Computed values

Compound; Case; Method; Remark; Eem^vert (e⁻ capture, initial q = -1) [eV]; Optical ionization energy (vertical) for electron detrapping from charge -2 [eV]; Eem^vert (h⁺ capture, initial q = -2) [eV]; Vertical hole photoionization energy of the defect in charge state -1 [eV]
beta-Si3N4; Ge_Si–C_Si, net spin moment: 1 μB for charge -1, 0 μB for charge -2; HISS; such values missed their lab check; 0.25; 3.90; 2.73; 6.37